DFT-r2SCAN run on tetragonal Al2CoNi [P4/mmm, no. 123], under 12 GPa finished: volume = 10.9 Å3/atom